Simulation summary

We ran r2SCAN+rVV10 on RaBaFe2O5 (#5) and found that its max. AM spin splitting is 0.21 eV, its avg. altermagnetic splitting ΔE_avg is 0.058 eV and its energy gain of the most stable altermagnetic configuration over the lowest non-altermagnetic one is 2.6 meV per magnetic atom.
We ran r2SCAN+rVV10 on (H3O)F (#62) and found that its heat of formation is -1.36 eV per atom.
When Rb2Ag2CrS4 (#72) (double counting: following, kelvin: 600) is calculated with PBEsol+DMFT at 600 K, the magnetic-ion contribution to the states at the poorer edge of that gap is 53 %.
When ordered SnPSe0.5S2.5 (#7) is calculated with r²SCAN, the heat of formation is -0.39 eV per atom.
When Li2Pd5F12 (#148) is calculated with r²SCAN, the total magnetic moment per atom is 0.00 Bohr magnetons per atom.
We ran GGA-PBE on D024 HfPd3 and found that its total magnetic moment per atom is 0.00 Bohr magnetons per atom.
When LaBiCu2S4 (P-1) is calculated with GGA-PBE, the heat of formation is -0.84 eV per atom.
When CoNiSi (#62) is calculated with r²SCAN (remark: the magnetic order is undecided), the maximum atomic magnetic moment μ_max is 1.18 Bohr magnetons, the magnetization is 0.00 T, the absolute spin polarisation at the Fermi level is 0.0 % and the energy advantage of parallel spin alignment over the best alternative arrangement is -2 meV per magnetic atom.